Computed values

1. monoclinic Cd$_{3}$Sc$_{3}$As$_{3}$SeS$_{2}$ (Cm, no. 8): HSE06 (remark: doubtful: it includes the strain energy of another functional's geometry) enthalpy of mixing ΔH$_{mix}$ from the R3m end members CdScAsS and CdScAsSe 0.036 meV atom⁻¹